Compound	Space group	Case	Method	Remark	Result
Sc2Ir2Al	Immm	-	hybrid DFT (HSE06)	-	formation energy from the elements -1.11 eV atom⁻¹
Hf2GeSiO8	P-4m2	biaxial ε_∥ = +1.5%, (001) plane	mBJ	-	direction-averaged hole mass m_h (harmonic mean) 2.977 m₀
URuGa5	P4/mmm	-	DFT (PBEsol)	not the ground state; without LO-TO splitting	maximum zone-center phonon frequency (no LO-TO splitting) 267 cm^-1
ZnScAlSe2Te2	C2	-	evGW@r2SCAN	-	calculated minimum vertical band gap 2.953 eV
Pr2Zr2O5S2	I4/mmm	P = 10 GPa	HSE12	-	magnetic moment per atom 0.36 Bohr magnetons per atom
CaPt6B2	P6/mmm	-	DFT (r2SCAN)	-	V/N 16.3 A^3/atom
Cs2NaAgF6	Fm-3m	-	DFT-LDA	-	lowest zone-center optical phonon frequency (negative if imaginary) 79.34 cm^-1
MgCd3Se4	C2/m	+2% uniaxial strain along [100]	vdW-DF	-	calculated E_gap 0.00 eV
Hf2W7	P-3m1	-	hybrid DFT (HSE06)	doubtful: it includes the strain energy of another functional's geometry	formation energy from the elements 0.07 eV atom⁻¹
Mo2As3	C2/m	-1% uniaxial strain along [001]	hybrid DFT (HSE06)	-	average DOS within approximately ±0.2 eV of the Fermi level 0.289 states/eV per atom
TiRu4Ge3	Pmmm	-	SCAN	-	average DOS within approximately ±0.2 eV of the Fermi level 0.189 states/eV per atom
Cs2AuH5	I4mm	-	optB88-vdW	-	direction-averaged hole mass m_h (harmonic mean) 1.175 m₀